Calculated properties

Calculations on the recoil ejection of SiH from the surface of initially clean Si(100)-p(2×2) (asymmetric dimers) with 3.4 H/nm² added (single trajectory, recoil energy 9.649 eV, whole SiH group kicked along the outward surface normal, 3 Si–Si bonds to the surface, group's Si atom 1.39 Å below the topmost atom, 1.18 nm² cell, 0 K) with r2SCAN molecular dynamics yield a rise of the SiH (at 6.85 fs) of 0.54 Å, a rise of the SiH (at 14.2 fs) of 1.05 Å, a rise of the SiH (at 22.88 fs) of 1.56 Å, a rise of the SiH (at 32.7 fs) of 2.03 Å, a rise of the SiH (at 44.52 fs) of 2.51 Å and a rise of the SiH (at 59.79 fs) of 3.04 Å.